Simulation summary

At the PBE level, VWO₄ [Pmma, No. 51] (treated as non-magnetic) shows a mean density of states in a window of roughly ±0.4 eV centred on EF of 0.593 states/eV per atom.
At the SevenNet-l3i5 (machine-learned potential) level, CuIr [R3̄m, No. 166] (remark: without LO-TO splitting) shows a highest optical phonon frequency at Γ of 235 cm^-1.
According to HSE06@PBE, cubic WO₃ ((001) in-plane biaxial strain of +0.75%) has a calculated direct gap Eg,dir of 3.186 eV. Experimentally, unstrained WO3 (P21/c) has a smallest direct gap of 3.5 eV (direct optical gap, photoelectrochemical).
At the PBE+D3(BJ) level, cubic BiLi₃ [Fm3̄m, No. 225] (-2.25% [111] uniaxial strain, lateral dimensions fixed) shows an energy relative to the unstrained structure of 2.955 meV/atom and an axial stress under uniaxial loading (tensile positive) of -2.454 GPa.